DFT results

We ran rVV10 on PtS6Sn2 (P-31m) and found that its directionally averaged hole effective mass (harmonic mean) is 0.449 mₑ, its Hill-averaged shear modulus GH is 21.48 GPa, its Young's modulus (Voigt–Reuss–Hill average) is 54.27 GPa, its elastic stiffness coefficient c11 is 135.2 GPa, its elastic stiffness coefficient c12 is 32.58 GPa and its elastic stiffness coefficient c13 is 16.82 GPa.

When Ba2Cl2MgS2 (I4/mmm) is calculated with WC, the directionally averaged hole effective mass (harmonic mean) is 0.788 mₑ.

When FLaO2Pb (P21/m) is calculated with r²SCAN, the directionally averaged hole effective mass (harmonic mean) is 1.249 mₑ, the Hill-averaged shear modulus GH is 21.30 GPa, the Young's modulus (Voigt–Reuss–Hill average) is 54.95 GPa, the Poisson's ratio νH in the Hill approximation is 0.290 and the longitudinal sound velocity vl (polycrystalline) is 3.290 km s⁻¹.

When AlNaO6Pb2 (R3) is calculated with rev-vdW-DF2+U (remark: doubtful), the directionally averaged hole effective mass (harmonic mean) is 3.075 mₑ.

We ran vdW-DF on CdCu2O4Si (C2/m) (remark: doubtful) and found that its directionally averaged hole effective mass (harmonic mean) is 2.232 mₑ.

When AtBe2P (I-42d) is calculated with r²SCAN, the directionally averaged hole effective mass (harmonic mean) is 0.334 mₑ.

When magnesium germanium nitride (R-3m) is calculated with WC, the directionally averaged hole effective mass (harmonic mean) is 0.691 mₑ.

When BaSr2La4O9 (R3) is calculated with r²SCAN, the directionally averaged hole effective mass (harmonic mean) is 1.923 mₑ, the highest Gamma-point phonon wavenumber of the calculated cell is 606.8 cm⁻¹ and the ΔE_mix vs. R3 Ba3La4O9 and R3 Sr3La4O9 is -1.894 meV/atom.